DFT results

SCAN+rVV10 predicts that potassium cadmium mercury antimonide (KCd2Hg2Sb3) in R-3m has a computed band-gap energy of 0.00 eV.
r2SCAN+SOC gives CuMo4GeC2 in P-6m2 a computed band-gap energy of 0.00 eV.
r2SCAN+D4 gives HgAg2SiSTe3 in Cm a computed band-gap energy of 0.63 eV.
HSE06@PBE predicts that GeSi2O6 in C222 (+1.6% biaxial strain in the (001) plane, other dimensions held) has a computed band-gap energy of 6.45 eV.
r2SCAN+D3(BJ) predicts that CuScTe2 in Pm (on the lattice of CuAlTe2) has a computed band-gap energy of 1.19 eV.
DFT (PBEsol) predicts that CaAg2GeS4 in I-42m (-1.5% uniaxial strain along [001], other dimensions held) has a computed band-gap energy of 0.00 eV.
hybrid DFT (HSE06) gives Fe2NiZnN in P4/mmm a computed band-gap energy of 0.00 eV.
DFT (PBEsol) predicts that Au2SrGeTe4 in I222 (remark: doubtful) has a computed band-gap energy of 0.00 eV.
rev-vdW-DF2 gives tin scandium telluride (SnSc4Te7) in P-3m1 a computed band-gap energy of 0.15 eV.
HSE06+D3(BJ) predicts that C6N4 in P21/c (+0.8% biaxial strain in the (010) plane) has a computed band-gap energy of 3.01 eV.
hybrid DFT (HSE06) predicts that intermetallic Fe6PtPdNi2 in P4mm (-1.5% biaxial strain in the (001) plane) has a computed band-gap energy of 0.00 eV.
r2SCAN+rVV10 gives barium calcium tantalum oxide (BaCaTa2O6) in P4/mmm (on the lattice of BaSrTa2O6) a computed band-gap energy of 0.00 eV.